Calculated properties

We ran transition-state theory on r2SCAN+rVV10 on one HF molecule in amorphous SiO2 (remark: not checked against measurements; a learned potential made the glass; uncertain by an order of magnitude or more; a real film may be far more permeable; in some cells a lower path may be missing, or one of the path's saddles is unconfirmed, so the barrier may be too low) and found that its log10 of the permeability coefficient in mol/(m·s·Pa) at infinite dilution and 200 °C, median over 5 simulation cells is -15.2, its log10 of the permeability coefficient in mol/(m·s·Pa) at infinite dilution and 400 °C, median over 5 simulation cells is -15.1 and its log10 of the permeability coefficient in mol/(m·s·Pa) at infinite dilution and 900 °C, median over 5 simulation cells is -14.9. We ran HSE06 on r2SCAN geometries on an O atom (bonded to 2 In and 2 Ga; to 1 In and 2 Ga without the defect; 2.90 Å from the defect) at interstitial H (charge -1; as H on metal; nearest metals Ga at 1.6 Å, Zn at 2.3 Å, Zn at 2.5 Å, In at 3.1 Å and Ga at 3.1 Å) in a-InGaZnO4 obtained at a quenching rate of 270 K ps⁻¹ (remark: such values missed their lab check; a learned potential made the glass; usually not the lowest form at this charge) and found that its ¹⁷O quadrupole coupling constant (C_Q) is 4.16 MHz. When the cyclo-CH2CH2CH2CH2CH2 adsorption structure on Ru(10-11) is calculated with rev-vdW-DF2, the longest carbon-carbon bond length in the adsorbate is 1.55 Å. When CoCp2 adsorbed on fluorinated monoclinic HfO2(001), with 7.6 bridging F per nm² (molecularly adsorbed at 0.95 per nm²) is calculated with r2SCAN+rVV10 (remark: one of several forms of this termination; the surface is metastable, as it has a lower form), the E_def,surf is 0.28 eV, the distortion energy of the adsorbate, E_dist,ads is 0.16 eV, the interaction energy between the deformed adsorbate and the deformed surface is -1.47 eV and the E_ads,nl (nonlocal dispersion part of the adsorption energy) is -0.48 eV. We ran r2SCAN ΔSCF on r2SCAN+rVV10 geometries on a surface Si atom (bonded to 4 Si, and to Zr of the adsorbate; 1.5 Å below the adsorbate-free surface's top heavy atom) beside reacted ZrCl4 (split into Cl2Zr (on Si) and 2 × Cl (on Si)) on clean Si(100)-p(2×2) surface with asymmetric dimers (0.85 nm⁻² coverage) (remark: its lab check passed, but had no case like this; other products may be lower) and found that its EB(Si 2p3/2) (adsorbate-free surface E_vac = 0, calibrated to one experimental line) is 104.27 eV, its Si 2p3/2 binding energy shift relative to the substrate peak is 0.02 eV, its initial-state contribution to the substrate-referenced silicon 2p3/2 binding-energy shift is 0.04 eV and its final-state component of the Si 2p3/2 CLS (referenced to the substrate line) is -0.02 eV. We ran a mean-field microkinetic model on RPBE//rev-vdW-DF2 (worse than guessing on published processes) on thermal ALD growth of Mo on the (321) surface of molybdenum by successive exposures to bis(cyclopentadienyl)dihydridomolybdenum(IV), O2 and H2 (doses: 10 Pa for 2 s then 100 Pa for 10 s then 100 Pa for 10 s, with 5 s purges) (remark: this model missed its lab check; every site acts as a step edge in the model; the precursor already loosens a ligand as it lands; the model has no sink for the precursor's carbon, so any that stays limits growth; saturation is unsure, as dense layers rebuild the surface; etching; that may be false, as this functional puts deposition too far uphill; etching may be this functional's error) and found that its net Mo GPC at 400 °C is -1.9 atoms/nm².